Simulation summary

crystal & functional & remark & result \\
\hline
BaSe(100) [Fm-3m] with a BaS(100) [Fm-3m] overlayer, lattice match 2 & r2SCAN+rVV10 & - & work of separation 0.355 J/m²; shortest distance across 3.30 Å; interface dipole -0.107 eV \\
Fm-3m PbTe(111) on R-3m TlSbTe2(0001), fit 2 & r2SCAN+rVV10 & - & work of separation 0.752 J/m²; shortest distance across 3.26 Å; interface dipole 0.160 eV \\
CaPtO3(010) [Cmcm] with a MoS2(0001) [R3m] overlayer & r2SCAN+rVV10 & - & work of separation 0.710 J/m²; shortest distance across 2.82 Å; interface dipole 2.83 eV \\
Nb5Se4(110) [I4/m] with a Hf(0001) [P6_3/mmc] overlayer & r2SCAN+rVV10 & - & work of separation 2.43 J/m²; shortest distance across 2.59 Å; contact potential 0.844 eV \\
Fm-3m Al(111) on P6/mmm FeSn(0001) & r2SCAN+rVV10 & - & work of separation 3.07 J/m²; shortest distance across 2.46 Å; contact potential -0.566 eV \\
GaAs(110) [F-43m] with a CoAl2O4(110) [Fd-3m] overlayer & r2SCAN+rVV10 & - & work of separation 1.24 J/m²; shortest distance across 1.92 Å; interface dipole -0.172 eV \\
SrZrO3(110) [Pm-3m] with an AlInP2(100) [P-4m2] [zincblende (110)] overlayer & r2SCAN+rVV10 & - & work of separation 2.00 J/m²; shortest distance across 1.78 Å; interface dipole 1.99 eV \\
Bi(0001)/PbF2(111) (fluorite type) & r2SCAN+rVV10 & this method failed a lab check: a work of adhesion's change between two substrates & work of separation 0.270 J/m²; work of adhesion (at most twice the metal's surface energy) 0.274 J/m²; contact angle 96.8 degrees \\
MnO2(100) [P4_2/mnm] with a WN(10-10) [P-6m2] overlayer & r2SCAN+rVV10 & this method failed a lab check: work of separation & work of separation 2.43 J/m² \\
CrSb(10-10) [P6_3/mmc] with an AuSn(10-10) [P6_3/mmc] overlayer & r2SCAN+rVV10 & - & work of separation 1.91 J/m²; shortest distance across 2.79 Å; contact potential -0.702 eV \\
CoSn2(101) [I4/mcm] with an In(001) [I4/mmm] overlayer & r2SCAN+rVV10 & - & work of separation 1.14 J/m²; shortest distance across 2.70 Å; contact potential -0.424 eV \\
PbTi3O7(100) [P2_1/m] with a Co2Si(100) [Pnma] overlayer, lattice match 3 & r2SCAN+rVV10 & this method failed a lab check: work of separation & work of separation 1.36 J/m² \\